First-principles data

Compound; Space group; Case; Functional; Remark; Result
osbornite (TiN); -; point defect Cl_N, on 1 of 16 sublattice sites; DFT-LDA; doubtful: it includes the strain energy of another functional's geometry; ΔE_sub 4.30 eV
hcp Mn; P6_3/mmc, hexagonal; -; DFT (PBE); -; "density of states within about 0.2 eV of the Fermi energy 1.428 states/eV per atom; mean carrier speed at the Fermi energy 3.077 10⁵ m/s"
Ti3CN2; P-3m1; Hf substituting for Ti (next to 3 C and 3 N), 1 in 12; TPSS; -; density of states within about 0.4 eV of the Fermi energy 0.359 states/eV per atom
ZrSeS2; Pm, monoclinic; 2D form, number of layers: 1; HSE06@PBE; doubtful; ionisation energy 6.16 eV
O3-NaScO2; -; point defect Mg_Sc, on 1 of 7 sublattice sites; DFT-LDA; doubtful; "total spin moment ms of the cell 0.382 μ_B; largest atomic spin magnetic moment 0.027 μ_B"
epsilon-FeSi; P213; (001) surface, 11.1 Å film; DFT (PBEsol); doubtful; γ_surf 2.73 J/m2
GaAl3B2N6; Cm, monoclinic; neutral point defect Al_i, 36-atom simulation cell; HSE06@PBE; -; "computed width of the largest electronic gap close to EF 1.422 eV; computed occupied-unoccupied gap 0.935 eV; total spin moment ms of the cell 1 μ_B; largest atomic spin magnetic moment 0.076 μ_B"
WMoSe4; Pmmn, orthorhombic; 2D form, 2L; optB88-vdW; -; cleavage energy Ecl 0.43 J/m2
Mg2ClBr3; P2/m; sheet, 1 layer; PBE+D3(BJ); -; enthalpy of formation -1.75 eV/atom
Al2BAs3; P3m1, trigonal; (11-20) surface plane, 7.7 Å thick; DFT (PBE); -; ionisation energy 5.17 eV
C49-TiSi2; -; point defect Ta_Ti, on 1 of 10 sublattice sites; DFT-LDA; -; density of states within about 0.4 eV of the Fermi energy 0.294 states/eV per atom
MgAu2Al; P63/mmc; (10-10) surface, 3.8 Å film; DFT (PBE); -; density of states within about 0.2 eV of the Fermi energy 0.390 states/eV per atom